Simulation summary

Compound & Space group & System & Method & Remark & Result \\
\hline
the reaction cyclo[C(CH2CH3)(SiI3)CHCHCHCH]* → cyclo[C(CH2CH3)(SiI2)CHCHCHCH]* + I* on Co/Si-terminated CoSi2(110) & - & - & optB88-vdW//rev-vdW-DF2 & not checked against measurements & energy of reaction with all species adsorbed separately -1.65 eV \\
near-interfacial O_i defect in an a-Al$_{2}$O$_{3}$/a-In$_{3}$GaZn$_{2}$O$_{8}$ stack & - & 2.9 Å into the amorphous Al2O3 from interface 2, bonded to 2 Al + 1 In at charge +2, bonded to 2 Al + 1 Zn at charge -2 & hybrid DFT (HSE06) & one site in one model; the defect moves or rebonds away from this site & total spin moment in charge state +1 1 μ_B; shortest bond length of the O atom, to Al, charge state +1 1.730 angstrom; IAO charge of the O atom, charge state +1 -0.88 e; Hirshfeld spin population of the most spin-polarized atom, O, charge state +1 0.53 μ_B \\
TiO$_{2}$(110) (rutile, clean surface) & - & surface Ti atom (bonded to 5 O, and to Cl of the adsorbate; 1.3 Å below the adsorbate-free surface's top heavy atom; one of 3 alike) beside the adsorbed product of the step TiCl4 → TiCl3* + Cl*, coverage 0.87 per nm² & r2SCAN ΔSCF on r2SCAN+rVV10 geometries & its lab check passed, but had no case like this; its calibration, in a metal, may not carry over; the product may have lower forms; less sure, as electrons probably drifted into a level that the hole pulls down; less sure for a transition metal in a compound & Ti 2p3/2 binding energy (referenced to the vacuum level of the adsorbate-free surface, calibrated to one measured line) 463.88 eV \\
gas-phase ion-pair formation e⁻ + Y(NHMe)3 → Y(NHMe)2⁺ + NHMe⁻ + e⁻ & - & - & r2SCAN-D4//ωB97X-D3(BJ) & not checked against measurements & thermodynamic threshold (T = 0 K) 8.52 eV \\
Ni$_{3}$Si (trinickel silicide) & Pm-3m & interstitial Al (Al$_\text{i}$) diffusion & DFT (r2SCAN) & - & net Bader charge of the Al atom in the transition state 2.11 e; magnetic moment of Al at the transition state 0 μ_B; relaxation volume at the saddle point 23.0 Å^3; shortest Al-Ni interatomic distance at the saddle point 2.10 angstrom; shortest Al-Si interatomic distance at the saddle point 2.33 angstrom \\
low quartz (silicon dioxide) & - & complex of Sn replacing Si and P replacing Si, net spin 1 μB at charge 0 and 0 μB at charge -1, in a metastable form at charge 0 & DD-r2SCAN & such values missed their lab check & E(q = 0, R$_{eq}$ of q = -1) − E(q = 0, R$_{eq}$ of q = 0) 1.80 eV; E(q = -1, R$_{eq}$ of q = 0) − E(q = -1, R$_{eq}$ of q = -1) 1.94 eV \\
uncovered (110) face of tungsten & - & band of the antisymmetric deformation of CH3 bonded to Si (2 modes per cell) at the reacting site after the step SiMe3(NMe2) → SiMe3* + NMe2*, 1.1 nm² cell & DFT-PBEsol & such values missed their lab check in r2SCAN+rVV10; the product may have lower forms & intensity-weighted mean harmonic frequency 1367 1/cm \\
atomic H adsorbed on Ru(10-15) precovered with 0.6 cymene per nm² & - & 1.69 nm² cell, cymene: p-cymene & optB88-vdW//rev-vdW-DF2 & the same calculation in rev-vdW-DF2 missed its lab check on clean surfaces; the search may have missed a lower arrangement of the layer & formation energy referenced to gas-phase H$_{2}$ -0.68 eV \\
the reaction chd* → cyclo[CH2CHCHCHCHCH]* + H* on Rh(111) precovered with 1.9 (MeCp) per nm² & - & 1.57 nm² cell, chd: 1,3-cyclohexadiene & r2SCAN+rVV10//rev-vdW-DF2 & the same calculation in rev-vdW-DF2 missed its lab check on clean surfaces' barriers; the saddle is mainly another motion than the bond's breaking; the slab's lower magnetic state isn't used; the clean surface's cell may differ in width; the clean surface's value is doubtful & transition-state destabilisation relative to the clean surface, both energies referenced to the gas (positive = less stable) 0.38 eV \\
OH on GaN(0001) with Cl:top-Ga = 3:4 & - & coverage 0.95 per nm², intact & r2SCAN+rVV10 & not checked against measurements; the slab has an unscreened polarization field; at best metastable, as a reacted form is lower in r2SCAN+rVV10 & binding energy to the surface (negative if bound) -1.59 eV \\
amorphous GaZnO_x (Ga/Zn = 2/1) & - & Ga atom (with a share of the trapped electrons; neighbours O at 1.88, 1.99, 2.09 and 2.12 Å; nearest metal Ga at 2.52 Å; 2.5 Å from the defect) at interstitial H (charge -1; as a hydroxyl; nearest metals Ga at 2.4 Å, Ga at 2.5 Å, Ga at 2.6 Å, Ga at 2.8 Å and Zn at 3.0 Å) & r2SCAN ΔSCF & not checked against measurements; a learned potential made the glass; metals trap two of the electrons; includes a lasting rearrangement of the glass; without the cell's charged background, about 0.2 eV higher per unit of positive charge & Ga 2p core-level shift (CLS) from the mean Ga binding energy in the pristine film -0.30 eV \\
the gas-phase dissociation TiCl3(SMe)⁺ → TiCl3 + SMe⁺ (rearranged) & - & - & ωB97M-V//ωB97X-D3(BJ) & not checked against measurements; unsure, as CCSD(T) disagrees & reaction energy for dissociation at 0 K 1.05 eV \\
WS$_{2}$ (tungsten disulphide) & P6$_{3}$/mmc & 2H polytype, in shear on (0001) along [2-1-10], other stresses relaxed & r2SCAN+rVV10 & - & ΔV/V$_{0}$ at shear strain γ = 8.8% 1.4 %; ΔV/V$_{0}$ at shear strain γ = 10.5% 1.7 % \\
H interstitial in amorphous InGaZnO$_{4}$ & - & mean over samples, Fermi level at the conduction band minimum, against ½H2 & hybrid DFT (HSE06) & a learned potential made the glass; the activation energy is too high, to judge by measurements & E$_{f}$ + E$_{m}$ (lowest formation energy, long-range migration barrier), q = +1 0.28 eV \\
GaAlSb$_{2}$ & P-4m2 & Re replacing Ga, an ordered alloy & hybrid DFT (HSE06) & spin-orbit coupling matters here, and is left out; less sure for a partly filled d or f shell & ε(+/0) − E$_{v}$ 0.12 eV; E$_{c}$ − ε(+/0) 0.97 eV \\
Co (cobalt) & P6$_{3}$/mmc & freestanding NW (wire axis ∥ [2-1-10], D = 1.52 nm), 43 atoms per repeat, 300 K, current along the wire & DFT-PBEsol & not checked against measurements; a lower magnetic state may have been missed & ballistic conductance for a Fermi level shift of -0.2 eV 26.1 G₀; ballistic conductance for a Fermi level shift of -0.1 eV 26.9 G₀; ballistic conductance for a Fermi level shift of +0.1 eV 29.1 G₀; ballistic conductance for a Fermi level shift of +0.2 eV 31.1 G₀ \\
antiferrodistortive STO & - & complex of Nb replacing Ti and Mg replacing Ti, charge -1, atom: Nb with 6 O at 1.90 to 2.01 Å, part of the defect & HSE06 ΔSCF on r2SCAN geometries & such values missed their lab check, which had only other elements & ΔE$_{B}$(Nb 3d) relative to Nb_Ti (q = +1) -0.10 eV \\
RuAl(110)-supported Nb_2 cluster (bare support) & - & lowest form found, unreacted with the surface & DFT-PBEsol & the same calculation in r2SCAN+rVV10 missed its lab check & E$_{b}$/n relative to isolated adatoms (positive = attractive) -0.24 eV; detachment energy of one atom to an isolated adatom -0.48 eV; formation energy per metal atom (reference: bulk metal) 0.70 eV \\
Na interstitial in a-HfO$_{2}$ & - & charge +1, mean over cells & HSE06 on r2SCAN geometries & not checked against measurements; a learned potential made the glass; a lower path may be missing & diffusion barrier for 10 Å of travel starting at the global-minimum site 2.74 eV \\
baddeleyite (zirconium dioxide) & - & complex of Ti replacing Zr and C replacing O, charge +4, at a 3-fold site of O, C1 symmetry & RPBE at r2SCAN's lattice & the structure may be metastable in r2SCAN & average distance between the defect C atom and 2 neighboring O atoms 1.291 angstrom \\
individual copper atom adsorbed on Al(111) with 1/4 ML of copper embedded in the first atomic layer & - & - & transition-state theory on PBEsol with r2SCAN+rVV10's prefactor & not checked against measurements; the adatom is partly embedded, or the surface buckles under it; the added element's arrangement is assumed & hopping rate per path in the easiest direction at 25 °C 0.00085 s⁻¹; hopping rate per path in the easiest direction at 100 °C 1.2 s⁻¹; hopping rate per path in the easiest direction at 250 °C 4900 s⁻¹; hopping rate per path in the easiest direction at 400 °C 480000 s⁻¹ \\
SiHCl$_{3}$ on the Ni-terminated (100) surface of δ-Ni$_{2}$Si (axes b < a < c) bearing 5.7 CO species per nm² & - & 1.05 nm² cell & optB88-vdW//rev-vdW-DF2 & the same calculation in rev-vdW-DF2 missed its lab check on clean surfaces; the layer rearranges into a higher form than its reference, and a lower one may exist; it may split as it lands & ΔE$_{ads}$ (negative for stable adsorption) -0.69 eV \\
the reaction MoO2(acac)2* → MoO2(acac)* + acac* on Mo(321) precovered with 5.4 Al per nm² & - & 1.67 nm² cell, acac: acetylacetonate & harmonic transition-state theory on r2SCAN+rVV10//rev-vdW-DF2 & the same calculation in rev-vdW-DF2 missed its lab check on clean surfaces' barriers; the barrier may be too high, as the path starts above the reactants' lowest state; may be too fast, as any rise to the separated fragments isn't counted & 200 °C forward rate constant, log10(k/s⁻¹) 0.2; 300 °C forward rate constant, log10(k/s⁻¹) 2.8; 400 °C forward rate constant, log10(k/s⁻¹) 4.5; log10 of the reaction probability per incident gas molecule at 300 °C 0.0 \\
NiSi (nickel monosilicide) & Pnma & copper atoms randomly occupying nickel lattice sites, 3.1 per 100 lattice sites, or 6% of the Ni sites & r2SCAN on PBEsol geometries & - & g(E$_{F}$), electronic density of states per atom at the Fermi level 0.26 states/(eV atom) \\